DFT results

## TeSe3 (R-3c, rhombohedral)
GGA-PBEsol results
DOS within ~0.2 eV of EF: 0.523 states/eV per atom

## MoPt2-type VNi2
GGA-PBEsol results
DOS within ~0.2 eV of EF: 0.842 states/eV per atom
average band velocity magnitude at EF: 3.530 10⁵ m/s
G_Hill: 99.00 GPa
Hill Young's modulus EH: 260.8 GPa
ν (Hill average): 0.317
polycrystalline longitudinal sound velocity: 6.598 km s⁻¹

## AuCu3-type YPd3
r²SCAN results
DOS within ~0.2 eV of EF: 0.461 states/eV per atom
average band velocity magnitude at EF: 4.742 10⁵ m/s

## C15 YIr2 (Fd-3m)
MS2 results
DOS within ~0.2 eV of EF: 0.603 states/eV per atom

## HfZrC (R3m, rhombohedral)
GGA-PBEsol results
DOS within ~0.2 eV of EF: 0.499 states/eV per atom
average band velocity magnitude at EF: 3.923 10⁵ m/s
G_Hill: 76.10 GPa
Hill Young's modulus EH: 192.7 GPa
elastic modulus C11: 295.4 GPa
elastic modulus C12: 70.42 GPa

## Sc3AlC (Pm-3m), on the lattice of Ti3AlC
GGA-PBEsol results
DOS within ~0.2 eV of EF: 0.332 states/eV per atom

## AgCuSn2 (P-3m1)
revPBE results
DOS within ~0.2 eV of EF: 0.370 states/eV per atom
average band velocity magnitude at EF: 10.17 10⁵ m/s
G_Hill: 21.40 GPa
Hill Young's modulus EH: 57.24 GPa
elastic modulus C11: 82.08 GPa
elastic modulus C12: 52.03 GPa

## B2 RuGa (Pm-3m)
GGA-PBEsol results
DOS within ~0.2 eV of EF: 0.888 states/eV per atom
average band velocity magnitude at EF: 4.823 10⁵ m/s
direction-averaged Drude plasma frequency: 7.540 eV
directionally averaged resistivity–mean free path product: 5.708 10⁻¹⁶ Ω m²